Co (No. 194), triaxial tension, σ$_1$ = σ$_2$ = σ$_3$
functional: DFT (PBEsol)
remark: past the first instability in PBEsol
distance between the Co-Co neighbours that the load stretches most (at 20% mean linear strain): 2.938 Å

the reaction Ru(EtCp)(dmpd)* → Ru(EtCp)* + dmpd* on Ru(0001) precovered with 7.5 CO per nm², 1.59 nm² cell, dmpd: 2,4-dimethylpentadienyl
functional: harmonic transition-state theory on rev-vdW-DF2
remark: this method missed its lab check on clean surfaces' barriers; the barrier may be too high, as the path starts above the reactants' lowest state; any barrier to entering the layer is left out; DFT didn't follow the whole path; may be too fast, as any rise to the separated fragments isn't counted
log10 of the reaction probability per collision from the gas (300 °C, if the layer doesn't block it): -4.1

monoclinic HfO2 (P21/c), N on O's site next to a vacancy of O, on the O site with 3 Hf neighbours at a mean 2.08 Å and the O site with 3 Hf neighbours at a mean 2.08 Å, net spin 0 μB at charge +3 and 1 μB at charge +2, in a metastable form at charge +3
functional: DFT (r2SCAN)
remark: one charge is never the lowest (negative U); such energies were too low in their lab check
vertical emission energy if radiative (electron capture at charge +3): 0.59 eV

adsorbed Sb monomer at a type-B step (triangular microfacet) on Hf(0001)
functional: transition-state theory on PBEsol
remark: the same calculation in r2SCAN+rVV10 missed its lab check on barriers
rate per path of descending the step by a hop (25 °C): 1.8 s⁻¹
rate per path of descending the step by a hop (100 °C): 410 s⁻¹
rate per path of descending the step by a hop (250 °C): 210000 s⁻¹
rate per path of descending the step by a hop (400 °C): 6.6e+06 s⁻¹

α-cristobalite SiO$_2$(101) with a single-silanol density of 4.9 nm⁻², band of the O-H stretch of OH bonded to Hf and Si (one mode per cell) at the reacting site before the step O-HfCl2(OH)* + H2O → O-HfCl(OH)2* + HCl (earlier: HfCl4 binds at O-H and loses Cl as HCl, then H2O replaces the grafted group's Cl with OH, releasing HCl), lateral cell size 1.6 nm²
functional: r2SCAN+rVV10
remark: not checked against measurements
infrared intensity (per cell, field normal to the surface): 6.2 km/mol

AlN:As (wurtzite, 2.08% of anion sites substituted), no external stress, supercell composition Al$_{48}$N$_{47}$As
functional: DFT (PBEsol)
remark: not checked against measurements
lattice constant a: 3.131 Å
lattice constant c: 5.012 Å

w-AlN, Ga substitutional on Al adjacent to a missing N atom, charge 0, spin 1/2, about C1 symmetry, nucleus: Ga with 3 N at 1.97 to 2.00 Å, part of the defect and with the most spin
functional: hybrid DFT (HSE06)
remark: the isotropic part lacks core polarization
isotropic ⁶⁹Ga hyperfine coupling a: 1971 MHz
axial ⁶⁹Ga hyperfine coupling b (A∥ = a + 2b): 55.8 MHz

In_i in amorphous W$_4$N, atom relaxed after insertion at the largest voids, unweighted mean over sites
functional: DFT (r2SCAN)
remark: not checked against measurements; a learned potential made the glass; an estimate, as the glass settled further at some sites
solution energy (against bulk In): 1.71 eV

short-circuited capacitor of tetragonal P42/nmc ZrO$_2$(100) with Ta-terminated TaN(111) electrodes, 8 cation planes thick, clamped to the polar phase's lattice, pseudocubic indices, fourfold axis in the plane along the polar phase's long axis, rock-salt TaN strained to fit the film, abrupt single-domain model, at the narrower of its two interfaces
functional: r2SCAN+rVV10
remark: not checked against measurements; an electrode reconstructed
areal density of contacts from the film's O to the electrode's Ta: 18.8 per nm²
shortest length of contacts from the film's O to the electrode's Ta: 1.91 Å
mean length of contacts from the film's O to the electrode's Ta: 2.19 Å
areal density of contacts from the film's Zr to the electrode's N: 1.3 per nm²
shortest length of contacts from the film's Zr to the electrode's N: 2.08 Å
mean length of contacts from the film's Zr to the electrode's N: 2.08 Å

Ir(acac)3* + H* → Ir(acac)2* + Hacac* on Ir(100), Hacac: acetylacetone (enol), acac: acetylacetonate
functional: r2SCAN+rVV10//rev-vdW-DF2
remark: the same calculation in rev-vdW-DF2 missed its lab check; only an estimate, as no saddle converged
activation barrier from the separately adsorbed reactants: 2.43 eV

wurtzite GaN (P63mc), Al on Ga's site next to interstitial N, charge +3, atom: Al with 5 N at 1.86 to 2.19 Å and 3 Ga at 2.68 Å, part of the defect
functional: DFT (r2SCAN)
Bader charge of Al (ground state): 2.44 e

amorphous In-Zn-O with In:Zn = 1:3, Zn atom (bonded to 4 O; 2.13 Å from the defect) at an O vacancy (charge +2; the missing O was bonded to 1 In and 3 Zn; nearest metals Zn at 2.1 Å, Zn at 2.1 Å, In at 2.5 Å, Zn at 2.8 Å and In at 3.3 Å)
functional: HSE06 on r2SCAN geometries
remark: such values missed their lab check; a learned potential made the glass
quadrupole coupling C_Q of ⁶⁷Zn: -20.8 MHz

reaction Si3H8* → SiH3SiH2* + SiH3* on Si-terminated PtSi(011) (axes b < a < c) precovered with 4.4 PF3 per nm², simulation cell of 1.58 nm² in the surface plane
functional: RPBE//rev-vdW-DF2
remark: the surface itself rearranges; the layer rearranges into a higher form than its reference, and a lower one may exist; an adsorbed state may be short-lived; the layer rearranges into a lower form than its reference; the layer has a lower arrangement that the search missed; the search may have missed a lower arrangement of the layer; only an estimate, as no saddle converged
reverse activation barrier from the separately adsorbed products: 0.53 eV

palladium cluster containing 4 atoms, supported on rhodium(111), lowest-energy isomer identified, without surface reaction
functional: r2SCAN+rVV10
remark: this method missed its lab check; a larger cell may hold a lower, longer shape; the slab's magnetism may be an artefact; this method wrongly makes the bulk metal magnetic
energy per atom relative to the bulk metal: 0.40 eV

SiH$_2$I$_2$ adsorbate on a tetragonal WSi$_2$(112) slab with Si termination and a pre-existing F adlayer of 14.5 atoms nm⁻², simulation cell of 1.24 nm² in the surface plane
functional: rev-vdW-DF2
remark: this method missed its lab check on clean surfaces; the surface itself rearranges; the layer rearranges into a lower form than its reference; may include a further rebuilding of the surface
adsorption energy (negative if bound): -0.49 eV
change in adsorption energy from the clean surface (positive if weaker): 0.14 eV

transition state for gas-phase ligand exchange between RhCl3 and SiH(CH3)3 to give RhHCl2 and SiCl(CH3)3, on the singlet potential energy surface
functional: ωB97X-D3(BJ)
Si-Cl distance (forming bond): 2.73 Å
Si-Cl Mayer bond order (forming bond): 0.26

O vacancy close to the interface between SiO$_2$ and 4H-SiC(1-100), at a depth of 1.3 Å in amorphous SiO$_2$ from interface 1, 2-fold coordinated by Si
functional: hybrid DFT (HSE06)
remark: one site in one model; its rebonding leaves an atom further out short of a bond; not converged with the cell's size; this method missed its lab check
effective correlation energy U (charge +1): -1.78 eV

gaseous GaCl2(hmds)⁻, doublet, anion of: (bis(trimethylsilyl)amido)dichlorogallium
functional: ωB97X-D3(BJ)
shortest Ga-Cl distance (center to ligand): 2.268 Å
longest Ga-Cl distance (center to ligand): 2.282 Å
Ga-N distance: 1.931 Å
Cl-Ga-Cl angle: 105 degrees
smallest Cl-Ga-N angle: 106 degrees
largest Cl-Ga-N angle: 111 degrees

antiparallel BL CaI$_2$ in the AbC AcB → AbC BaC sliding transition, registry given bottom first, anions in caps
functional: DFT (LDA)
remark: not checked against measurements
lattice constant (fixed at the lone layer's): 4.349 Å
change in the electrostatic potential step (vacuum above minus below): 6.2 mV
switchable 2D polarization (half the magnitude of the change in the vertical dipole per area): 0.027 pC/m
sliding barrier: 16.52 meV per unit cell
sliding barrier per area: 1.009 meV/Å²
peak interlayer shear stress: 209 MPa

a-In–Ga–Zn–O with cation ratio In:Ga:Zn = 1:4:1, O atom (bonded to 1 In and 2 Ga; to 2 Ga and 1 Zn without the defect; 2.51 Å from the defect) at an O vacancy (charge +2; the missing O was bonded to 1 In and 2 Ga; nearest metals Ga at 2.1 Å, In at 2.1 Å, Ga at 2.6 Å, Ga at 3.0 Å and In at 3.5 Å)
functional: DFT (r2SCAN)
remark: such values missed their lab check; a learned potential made the glass
quadrupole coupling C_Q of ¹⁷O: -4.04 MHz
field-gradient asymmetry η: 0.85

Ta in place of Al at the RuAl(110) / TiN(111) (Ti-terminated) coincidence interface, one solute per 1.64 nm² of interface, lattice-matched at 13:21 surface cells with a 11.3° twist, mismatch strain of 1.7% and -1.2% taken up by TiN
functional: DFT (PBEsol)
remark: not checked against measurements; an idealized interface, with no sites tried inside the TiN
segregation energy from a substitutional site in bulk RuAl (negative if bound) (most stable site): 0.02 eV

MgSiO$_3$ with an amorphous structure, reaction Mg-O + H2 → Mg-H + H-O of one molecule with one Mg-O bond, at a typical 1.99 Å Mg–O bond (attacked Mg with CN = 5 to O, leaving O bound to 1 Si + 2 Mg, angles 121° and 145° to the bond), final state
functional: r2SCAN+rVV10
remark: a learned potential made the glass; other bonds change too; the attacked bond doesn't fully break
distance from the attacked Mg to the leaving O: 2.02 Å
distance from the attacked Mg to the molecule's attacking H: 1.99 Å
distance from the molecule's attacking H to the transferred H: 3.31 Å
distance from the leaving O to the transferred H: 1.01 Å

nitrogen on the oxygen site near the interface of a-HfO$_2$ on a-InGa$_3$Zn$_2$O$_8$, z = 0.6 Å into a-InGa$_3$Zn$_2$O$_8$ (z = 0 at interface 1), bonding neighbors: 1 Ga, 1 Hf, 1 Zn
functional: TASK
remark: one site in one model; a metastable level in HSE06; the glass itself may hold the carrier; includes a wider rearrangement of the stack; not converged with the cell's size; an unsure charge correction; the same calculation in HSE06 missed its lab check
transition level above valence band of amorphous InGa3Zn2O8 (+5/+4): 2.12 eV

gas-phase dissociative ionization e⁻ + InMe2(NEtMe) → InMe2⁺ + NEtMe + 2 e⁻
functional: CCSD(T)//ωB97X-D3(BJ)
remark: not checked against measurements
thermochemical threshold energy at 0 K: 8.65 eV